Calculated properties

* low-density amorphous InGaZnO₄ (5.24 g/cm³), Zn atom (neighbours O at 1.92, 2.03 and 2.24 Å; H at 1.67 Å; nearest metal Zn at 2.88 Å; 1.67 Å from the defect) at an O vacancy holding one H (charge -1; as H on metal; the missing O was bonded to 2 In and 2 Zn; nearest metals In at 1.5 Å, In at 2.1 Å, Zn at 2.5 Å, Zn at 2.6 Å and Ga at 3.9 Å): LAK ΔSCF on r2SCAN geometries (remark: not checked against measurements; a learned potential made the glass; metals trap two of the electrons, and in HSE06 such forms are almost never as stable as charge +1; without the cell's charged background, about 0.2 eV higher per unit of positive charge) Zn 2p core-level shift (CLS) from the mean Zn binding energy in the pristine film 0.52 eV
* O(2×1)/Mo(110) with threefold-hollow adsorption at θ_O = 0.5, C atom (bonded to 3 H and Al; one of 2 alike) of intact adsorbed AlMe2(OiPr), coverage 0.89 per nm²: RPBE ΔSCF on r2SCAN+rVV10 geometries (remark: not checked against measurements; at best metastable, as a reacted form is lower; the hole is probably overscreened in this small cell) ΔE_B(C 1s) relative to C bonded to 3 H and Al in AlMe2(OiPr)(g), after adding the adsorbate-free surface's work function Φ -1.15 eV